Simulation summary

DD-PBE0 on HSE06 geometries run on baddeleyite-type HfO₂, H-Sc pair (Hᵢ–Sc_Hf), charge +1, spin 1/2, about C1 symmetry, nucleus: Hf with 7 O at 2.05 to 2.21 Å, 2.19 Å from the atom with the most spin (remark: the isotropic part lacks core polarization) finished: Hf-177 isotropic HFCC = -15.8 MHz, axial part (A∥ − A_iso)/2 of the ¹⁷⁷Hf hyperfine tensor = -0.74 MHz